DFT results

α′-Ag3In in Pm-3m, (111) surface, 7.2 Å film | HSE06 hybrid DFT (remark: doubtful: the k-mesh, or the interpolation on it, may be too coarse) | density of states within about 0.2 eV of the Fermi level 0.346 states/eV per atom
ZrAu2Ga in Fm-3m | r2SCAN+SOC (remark: doubtful) | density of states within about 0.2 eV of the Fermi level 0.347 states/eV per atom | mean Fermi velocity 7.339 10⁵ m/s